RPBE at r2SCAN's lattice predicts that a F-on-O substitution next to a H interstitial defect (F_O–Hᵢ) in alpha-Al₂O₃ (R3̄c) (charge 0, C1 symmetry, local vibrational mode: the highest of 3) has a harmonic mode frequency ω (80-site supercell, Brillouin zone sampled at one point) of 1788 1/cm.

rev-vdW-DF2 gives the band of the skeletal bend at Hf bonded to five F and O (mixed with the skeletal bend at Hf bonded to two F and four O; 2 modes per cell) on amorphous HfO₂ with 6.7 F atoms/nm² (1.2 nm² per periodic cell) (remark: such values missed their lab check in r2SCAN+rVV10; one small patch, and a learned potential made the glass; less sure, as it couples to atoms that were held) an intensity-weighted centroid of the harmonic frequencies of 483 1/cm.